{"formula": "Mn2AlB2 MAB phase", "sg": "Cmmm", "case": "+2.4% biaxial strain in the (001) plane, other dimensions held", "xc": "r2SCAN", "net magnetic moment μ [μ_B/atom]": 0.85}